Computed values

At the ωB97X-D3(BJ) level, gaseous SiH3(OCH2CF3)⁻ (doublet, anion of: (2,2,2-trifluoroethoxy)silane) (remark: the ion is at best metastable) shows a θ_max(H–Si–O) of 164 deg.

At the ωB97X-D3(BJ) level, gaseous SiH3(OiPr)⁺ (doublet, cation of: isopropoxysilane) shows a θ_max(H–Si–O) of 104 deg.